monolayer InSe stacked on monolayer MoSe2 by r²SCAN+rVV10 with HSE06 band edges → conduction-band offset (InSe minus MoSe2) -0.226 eV
CdBr2 on MoSe2 by r²SCAN+rVV10 with HSE06 band edges → conduction-band offset (CdBr2 minus MoSe2) 0.291 eV
monolayer MoTe2 stacked on monolayer GaTe by r²SCAN+rVV10 with HSE06 band edges → conduction-band offset (MoTe2 minus GaTe) -0.185 eV
monolayer PtS2 stacked on monolayer ZrNCl by r²SCAN+rVV10 with HSE06 band edges → conduction-band offset (PtS2 minus ZrNCl) 0.249 eV
monolayer HfSSe stacked on monolayer MoS2 by r²SCAN+rVV10 with HSE06 band edges → conduction-band offset (HfSSe minus MoS2) -0.621 eV
monolayer BiOCl stacked on monolayer GeSe by r²SCAN+rVV10 with HSE06 band edges → conduction-band offset (BiOCl minus GeSe) -1.50 eV
monolayer CH stacked on monolayer Mo0.75W0.25Se2 by r²SCAN+rVV10 with HSE06 band edges → conduction-band offset (CH minus Mo0.75W0.25Se2) 2.68 eV
monolayer SnO stacked on monolayer WSTe by r²SCAN+rVV10 with HSE06 band edges → conduction-band offset (SnO minus WSTe) 0.842 eV
PtSeTe on Mo0.25W0.75Te2 by r²SCAN+rVV10 with HSE06 band edges → conduction-band offset (PtSeTe minus Mo0.25W0.75Te2) -0.0257 eV
monolayer PtTeS stacked on monolayer WSeTe by r²SCAN+rVV10 with HSE06 band edges (remark: unreliable, as it has next to no gap) → conduction-band offset (PtTeS minus WSeTe) -1.58 eV
monolayer WTeSe stacked on monolayer Mo0.5W0.5S2 by r²SCAN+rVV10 with HSE06 band edges → conduction-band offset (WTeSe minus Mo0.5W0.5S2) 0.107 eV
SnSe2 on PtSe2 by r²SCAN+rVV10 with HSE06 band edges → conduction-band offset (SnSe2 minus PtSe2) -0.967 eV
ZrSe3 on phosphorene by r²SCAN+rVV10 with HSE06 band edges → conduction-band offset (ZrSe3 minus phosphorene) -0.785 eV
monolayer ZrSe3 stacked on monolayer GaSe by r²SCAN+rVV10 with HSE06 band edges → conduction-band offset (ZrSe3 minus GaSe) -1.19 eV
monolayer PtSSe stacked on monolayer MgAl2Se4 by r²SCAN+rVV10 with HSE06 band edges → conduction-band offset (PtSSe minus MgAl2Se4) -0.600 eV
monolayer MgPSe3 stacked on monolayer InSe by r²SCAN+rVV10 with HSE06 band edges → conduction-band offset (MgPSe3 minus InSe) 0.508 eV
monolayer Mo0.5W0.5S2 stacked on monolayer MoSSe by r²SCAN+rVV10 with HSE06 band edges → conduction-band offset (Mo0.5W0.5S2 minus MoSSe) -0.340 eV
monolayer Bi2Te3 stacked on monolayer PtS2 by r²SCAN+rVV10 with HSE06 band edges → conduction-band offset (Bi2Te3 minus PtS2) -0.861 eV
monolayer CH stacked on monolayer ZrNI by r²SCAN+rVV10 with HSE06 band edges → conduction-band offset (CH minus ZrNI) 3.15 eV
monolayer ZrSe3 stacked on monolayer PbI2 by r²SCAN+rVV10 with HSE06 band edges → conduction-band offset (ZrSe3 minus PbI2) -0.315 eV
monolayer WSi2N4 stacked on monolayer SnS2 by r²SCAN+rVV10 with HSE06 band edges → conduction-band offset (WSi2N4 minus SnS2) 1.96 eV
GeI2 on Bi2Te3 by r²SCAN+rVV10 with HSE06 band edges → conduction-band offset (GeI2 minus Bi2Te3) 1.40 eV
PdSe2 on WS2 by r²SCAN+rVV10 with HSE06 band edges → conduction-band offset (PdSe2 minus WS2) 0.0623 eV
monolayer PtTeS stacked on monolayer Mo0.75W0.25S2 by r²SCAN+rVV10 with HSE06 band edges → conduction-band offset (PtTeS minus Mo0.75W0.25S2) -1.12 eV